Within DFT (r2SCAN), Mg₈Pd₁₉AuP₈ (I4/mmm, #139) is found to have an electronic DOS in a window of about ±0.4 eV centered on the Fermi energy of 0.216 states/eV per atom.
Within SOGGA, Nb₃MoN₄ (Amm2, #38) is found to have an electronic DOS in a window of about ±0.4 eV centered on the Fermi energy of 0.300 states/eV per atom.
BaZnSi (P6₃/mmc, #194) was studied in HISS, where its electronic DOS in a window of about ±0.4 eV centered on the Fermi energy equals 0.144 states/eV per atom.
Within DFT (PBEsol), the Hf_Ti defect in TiNi₄Cu (F4̄3m, #216) (1/4 substitution) is found to have an electronic DOS in a window of about ±0.4 eV centered on the Fermi energy of 0.741 states/eV per atom.
SrCaLa2In4 (R-3m) was studied in DFT (PBEsol), where its electronic DOS in a window of about ±0.4 eV centered on the Fermi energy equals 0.701 states/eV per atom.
The Se_B defect in yttrium hexaboride (YB₆) (Pm3̄m, #221) (1/24 substitution) was studied in DFT (LDA), where its electronic DOS in a window of about ±0.4 eV centered on the Fermi energy equals 0.148 states/eV per atom.
Within DFT (PBEsol), the neutral Cr_Cu defect in Cu₂Cr₃AsS₈ (R3̄m, #166) (28-site supercell) is found to have an electronic DOS in a window of about ±0.4 eV centered on the Fermi energy of 0.276 states/eV per atom, a DOS spin polarization near E_F of 73.85 %, a net magnetic moment of the simulation cell (spin only) of 19.02 μ_B and a maximum local spin moment of 2.706 μ_B.
Within DFT (r2SCAN), the Cd_Pd defect (next to 2 Al, 7 Pd and 4 Sc) in Sc₂Pd₅Al (Pbam, #55) (1/20 substitution) is found to have an electronic DOS in a window of about ±0.4 eV centered on the Fermi energy of 0.519 states/eV per atom.
Zr₂TaGe₆ (C222, #21) was studied in WC, where its electronic DOS in a window of about ±0.4 eV centered on the Fermi energy equals 0.337 states/eV per atom.
Within WC, the Lu_Ba defect (next to 12 Ba) in Ba₃Sr (P6̄m2, #187) (1/27 substitution) is found to have an electronic DOS in a window of about ±0.4 eV centered on the Fermi energy of 1.495 states/eV per atom.
Within DFT (PBEsol), WVS₂Se₂ (Pm, #6) is found to have an electronic DOS in a window of about ±0.4 eV centered on the Fermi energy of 0.297 states/eV per atom, a DOS spin polarization near E_F of -20.42 % and a maximum local spin moment of 0.915 μ_B.
The Zn_Cu defect in orthorhombic copper germanium selenide (dopant: Zn, 10%) was studied in DFT (r2SCAN), where its electronic DOS in a window of about ±0.4 eV centered on the Fermi energy equals 0.158 states/eV per atom.
Within DFT (r2SCAN), the neutral v_Bi defect in Sc₁₀Ga₃Bi₃ (P6̄2m, #189) (32-site supercell) is found to have an electronic DOS in a window of about ±0.4 eV centered on the Fermi energy of 0.785 states/eV per atom.
Within r2SCAN+D3(BJ), TaNbAgF₁₂ (P1, #1) is found to have an electronic DOS in a window of about ±0.4 eV centered on the Fermi energy of 0.197 states/eV per atom and an energy relative to the composition-weighted average of Ta₂AgF₁₂ and Nb₂AgF₁₂ in their P1̄ forms of -0.089 meV/atom.
The O_N defect (site 3 of 4) in Ti₂W₅C₃N₄ (P3m1, #156) (dopant: O, 25%) was studied in r2SCAN+SOC, where its electronic DOS in a window of about ±0.4 eV centered on the Fermi energy equals 0.365 states/eV per atom.
The neutral B_Ni defect in Hf₃Rh₃Ni₂B (P6̄2m, #189) (27-site supercell) was studied in DFT (r2SCAN), where its electronic DOS in a window of about ±0.4 eV centered on the Fermi energy equals 0.366 states/eV per atom.
Within r2SCAN+SOC, the neutral Ir_V defect (site 2 of 5) in V₁₄MoIr (P4/mmm, #123) (32-site supercell) is found to have an electronic DOS in a window of about ±0.4 eV centered on the Fermi energy of 1.133 states/eV per atom.
Ru2Zn11In (P1) (close pair) was studied in OFR2, where its electronic DOS in a window of about ±0.4 eV centered on the Fermi energy equals 0.377 states/eV per atom.
Within hybrid DFT (HSE06), In₅AlN₅As (P1, #1) is found to have an electronic DOS in a window of about ±0.4 eV centered on the Fermi energy of 0.052 states/eV per atom.
Ti5Nb3C2N6 (Pm) was studied in DFT (r2SCAN), where its electronic DOS in a window of about ±0.4 eV centered on the Fermi energy equals 0.385 states/eV per atom.
The Mn_Cu defect (site 1 of 4) in Mg₃YCu₈ (Cm, #8) (1/24 substitution) was studied in DFT (PBEsol), where its electronic DOS in a window of about ±0.4 eV centered on the Fermi energy equals 0.490 states/eV per atom, its DOS spin polarization near E_F equals -5.95 %, its net magnetic moment of the simulation cell (spin only) equals 3.273 μ_B and its maximum local spin moment equals 3.090 μ_B.
Within DFT (PBEsol), the Sr_Mo defect (site 1 of 2) in molybdenum mononitride (MoN) (P6₃/mmc, #194) (1/16 substitution) is found to have an electronic DOS in a window of about ±0.4 eV centered on the Fermi energy of 0.389 states/eV per atom.
The Cr_Ta defect in HfZrTaS₆ (P3m1, #156) (1/4 substitution) was studied in hybrid DFT (HSE06), where its electronic DOS in a window of about ±0.4 eV centered on the Fermi energy equals 0.165 states/eV per atom, its DOS spin polarization near E_F equals 6.61 % and its maximum local spin moment equals 3.007 μ_B.
Within v2-sregTM, NiAg₈ (I4/mmm, #139) is found to have an electronic DOS in a window of about ±0.4 eV centered on the Fermi energy of 0.419 states/eV per atom.
Within rev-vdW-DF2, the Al_Ga defect (site 1 of 3) in Ba₂Pd₃Ga₄Sn (C222, #21) (1/12 substitution) is found to have an electronic DOS in a window of about ±0.4 eV centered on the Fermi energy of 0.541 states/eV per atom.
Within DFT (PBEsol), Co7PdMn4Ga4 (Amm2) (middle pair) is found to have an electronic DOS in a window of about ±0.4 eV centered on the Fermi energy of 0.591 states/eV per atom, a DOS spin polarization near E_F of 54.93 %, a net magnetic moment of the simulation cell (spin only) of 34.48 μ_B, a maximum local spin moment of 2.907 μ_B and a pair interaction energy (negative = attractive) of -0.035 eV.
Within DFT (r2SCAN), RhPtGe₂ (Pmn2₁, #31) is found to have an electronic DOS in a window of about ±0.4 eV centered on the Fermi energy of 0.213 states/eV per atom.
The Sc_Zr defect in Zr₂Zn₃Al₃ (Pmmm, #47) (1/8 substitution) was studied in HISS, where its electronic DOS in a window of about ±0.4 eV centered on the Fermi energy equals 0.226 states/eV per atom.
Within hybrid DFT (HSE06), the neutral Geᵢ defect in NaInGe (F4̄3m, #216) (24-site supercell) is found to have an electronic DOS in a window of about ±0.4 eV centered on the Fermi energy of 0.181 states/eV per atom.
Within DFT (PBEsol), Mg3Sc4Al (P4/mmm) is found to have an electronic DOS in a window of about ±0.4 eV centered on the Fermi energy of 0.935 states/eV per atom.
The Pb_Nb defect (12-fold site) in Nb₃B₂ (P4/mbm, #127) (dopant: Pb, 4.17%) was studied in AM05, where its electronic DOS in a window of about ±0.4 eV centered on the Fermi energy equals 0.317 states/eV per atom.
The F_N defect in Hf₃AlN (Cmcm, #63) (1/6 substitution) was studied in r2SCAN+SOC, where its electronic DOS in a window of about ±0.4 eV centered on the Fermi energy equals 0.477 states/eV per atom.